HfZr3S2Se6 (Pm), neutral Se vacancy (site 1 of 6), 24-atom cell, from the pure elements; SevenNet-0+D3(BJ) (machine-learned potential); formation energy: 2.86 eV
Cu₅Co (R-3m, #166), neutral V_Co defect, 24-atom cell, Cu-rich; WC (remark: doubtful: it includes the strain energy of another functional's geometry); formation energy: 3.51 eV